First-principles data

Na2CuP in Cmcm, +1.2% uniaxial strain along [100] | PET-MAD-S 1.6 (machine-learned potential) | energy relative to the unstrained cell 0.702 meV/atom | uniaxial stress, positive in tension 0.917 GPa
Si2GeO6 in C2, +3% biaxial strain in the (001) plane | PBE | energy relative to the unstrained cell 5.318 meV/atom | mean in-plane stress, positive in tension 2.102 GPa
Mn5SbO12 in C2/m, +2.4% biaxial strain in the (001) plane | PBE+D3(BJ) (remark: doubtful) | energy relative to the unstrained cell 14.17 meV/atom
IrCoSi2 in P21, +1% biaxial strain in the (001) plane | MACE-MPA-0 (machine-learned potential) | energy relative to the unstrained cell 2.446 meV/atom | mean in-plane stress, positive in tension 3.192 GPa
argutite (GeO2), -3% biaxial strain in the (001) plane | r²SCAN | energy relative to the unstrained cell 24.62 meV/atom | mean in-plane stress, positive in tension -14.08 GPa
ordered Sn0.125Ge0.125Si0.75 in Amm2, +1.6% uniaxial strain along [010] | PBE | energy relative to the unstrained cell 2.333 meV/atom | uniaxial stress, positive in tension 2.055 GPa
Pd2Co3 in R-3m, +1.6% biaxial strain in the (001) plane | MEAM (force field) | energy relative to the unstrained cell 6.265 meV/atom | mean in-plane stress, positive in tension 4.729 GPa
rock-salt PbSe in Fm-3m, -3% uniaxial strain along [111], other dimensions held | LDA | energy relative to the unstrained cell 6.010 meV/atom | uniaxial stress, positive in tension -2.522 GPa
TaNbP2 in Pc, +1.5% biaxial strain in the (001) plane, other dimensions held | SevenNet-0 (machine-learned potential) | energy relative to the unstrained cell 10.28 meV/atom | mean in-plane stress, positive in tension 6.533 GPa
Dion–Jacobson layered perovskite CsLaNb2O7, +2% uniaxial strain along [100], other dimensions held | PBE | energy relative to the unstrained cell 3.878 meV/atom | uniaxial stress, positive in tension 4.107 GPa
ordered In0.75Ga0.125Al0.125N in P3m1, -4.5% uniaxial strain along [0001], other dimensions held | PET-OMat-S (machine-learned potential) | energy relative to the unstrained cell 22.84 meV/atom | uniaxial stress, positive in tension -11.12 GPa
t-ZrO2, +3% uniaxial strain along [110] | PET-MAD-S 1.6 (machine-learned potential) | energy relative to the unstrained cell 12.76 meV/atom | uniaxial stress, positive in tension 11.97 GPa
Ga4AlN5 in I-4m2, +1.5% biaxial strain in the (100) plane | GFN1-xTB (tight binding) | energy relative to the unstrained cell 3.501 meV/atom | mean in-plane stress, positive in tension 2.845 GPa
Sr2HfRuO6 in I4/m, +2.25% shear strain between [110] and [001] | MACE-MPA-0 (machine-learned potential) (remark: doubtful: the cells may differ in a second way, such as a distortion that only some of them made, so their differences needn't come from the stated change) | energy relative to the unstrained cell 0.489 meV/atom | shear stress 1.064 GPa
hcp Fe in P63/mmc, +2.25% shear strain between [1-100] and [11-20] | MEAM (force field) | energy relative to the unstrained cell -2.424 meV/atom | shear stress 0.098 GPa
Tl2Ba2CuO6 in I4/mmm, +3% biaxial strain in the (100) plane | PET-OMAD-S (machine-learned potential) | energy relative to the unstrained cell 11.64 meV/atom | mean in-plane stress, positive in tension 3.896 GPa